| Crystal | Symmetry | Case | Method | Remark | Result |
|---|---|---|---|---|---|
| CuAu2AsS4 | I-42m | in the CuAu2AsSe4 lattice | rVV10 | - | N(E) within ~0.2 eV of E_F 0.429 states/eV per atom |
| Sr2CuI6 | C2/m | - | PBEsol | - | N(E) within ~0.2 eV of E_F 0.372 states/eV per atom; spin polarization near E_F -49.98 %; maximum local spin moment 0.304 μ_B |
| HfNb2Si6 | C222 | - | MS2 | - | N(E) within ~0.2 eV of E_F 0.222 states/eV per atom |
| CaLaGaSi | Amm2 | - | SCAN | - | N(E) within ~0.2 eV of E_F 0.397 states/eV per atom; mean magnitude of the group velocity on the Fermi surface 3.374 10⁵ m/s |
| Co3N | P6322 | -1.5% biaxial strain in the (11-20) plane | HISS | doubtful: the cell isn't fully relaxed | N(E) within ~0.2 eV of E_F 0.212 states/eV per atom; spin polarization near E_F -29.72 %; maximum local spin moment 2.315 μ_B; energy relative to the unstrained structure -20.94 meV/atom; average of the two in-plane principal stresses (tension taken as positive) 4.486 GPa |
| AlMoPt6 | P4/mmm | - | HSE12 | - | N(E) within ~0.2 eV of E_F 0.452 states/eV per atom |
| ZrTiNi6 | Cmmm | - | LDA | - | N(E) within ~0.2 eV of E_F 0.712 states/eV per atom |
| Hf2ZrWN4 | Pmm2 | - | HISS | - | N(E) within ~0.2 eV of E_F 0.241 states/eV per atom |
| LaAuZn2Ge | I4mm | - | AM05 | - | N(E) within ~0.2 eV of E_F 0.407 states/eV per atom |
| MnP-type nickel monogermanide | - | (001)-plane biaxial strain: -1% | LDA | - | N(E) within ~0.2 eV of E_F 0.344 states/eV per atom |
| Sn3Cu2In | P-6m2 | - | HSE06 | - | N(E) within ~0.2 eV of E_F 0.405 states/eV per atom |
| Heusler FeCo2Ge | Fm-3m | -1.2% [110] uniaxial strain | MS-PBEl | - | N(E) within ~0.2 eV of E_F 0.308 states/eV per atom; mean magnitude of the group velocity on the Fermi surface 5.347 10⁵ m/s; spin polarization near E_F 3.18 %; maximum local spin moment 3.046 μ_B; energy relative to the unstrained structure 1.245 meV/atom; σ_uniaxial (tensile > 0) -3.120 GPa |
| La4CuIn3 | Pmm2 | - | HISS+SOC | - | N(E) within ~0.2 eV of E_F 0.671 states/eV per atom |
| NiCu2Sn2 | P-6m2 | - | HSE12 | - | N(E) within ~0.2 eV of E_F 0.174 states/eV per atom |
| Au2SiSb | R3m | in the Au2GaSb lattice | r2SCAN | - | N(E) within ~0.2 eV of E_F 0.452 states/eV per atom; mean magnitude of the group velocity on the Fermi surface 9.088 10⁵ m/s; Drude plasma energy ħω_p averaged over directions 7.271 eV; in-plane Drude plasma frequency 7.195 eV; Drude ħω_p (c-axis component) 7.421 eV; ρ × λ (directional average) 9.480 10⁻¹⁶ Ω m² |
| ZrNbW2N2 | Amm2 | - | r2SCAN+SOC | - | N(E) within ~0.2 eV of E_F 0.553 states/eV per atom |
| Ni3Sn4 | C2/m | P = 20 GPa | r2SCAN-L | - | N(E) within ~0.2 eV of E_F 0.342 states/eV per atom |
| PdInAgCu | P4mm | - | r2SCAN | - | N(E) within ~0.2 eV of E_F 0.308 states/eV per atom; mean magnitude of the group velocity on the Fermi surface 9.156 10⁵ m/s; Drude plasma energy ħω_p averaged over directions 7.502 eV; in-plane Drude plasma frequency 7.638 eV; Drude ħω_p (c-axis component) 7.223 eV; ρ × λ (directional average) 9.237 10⁻¹⁶ Ω m² |
| TiRuAl4 | Amm2 | - | r2SCAN | - | N(E) within ~0.2 eV of E_F 0.423 states/eV per atom; Drude plasma energy ħω_p averaged over directions 4.085 eV; ρ × λ (directional average) 14.78 10⁻¹⁶ Ω m² |
| AgIr7 | P4/mmm | - | WC | - | N(E) within ~0.2 eV of E_F 0.877 states/eV per atom |
| Si5C3 | R3m | -2% [0001] uniaxial strain | HSE12s | - | N(E) within ~0.2 eV of E_F 0.129 states/eV per atom |
| ZnAu2Al | Cm | - | LDA | - | N(E) within ~0.2 eV of E_F 0.230 states/eV per atom; mean magnitude of the group velocity on the Fermi surface 10.61 10⁵ m/s |
| HfZrB4 | Immm | - | LDA | - | N(E) within ~0.2 eV of E_F 0.104 states/eV per atom |
| ZrTi2TaN4 | P2/m | - | HSE06 | - | N(E) within ~0.2 eV of E_F 0.381 states/eV per atom |